First-principles data

| crystal | symmetry | theory | energy of mixing from HfSe and HfTe in the I41md structure [meV/atom] |
|---|---|---|---|
| monoclinic ordered HfTe$_{0.75}$Se$_{0.25}$ | C2, No. 5 | DFT-HSE06 | 38.14 |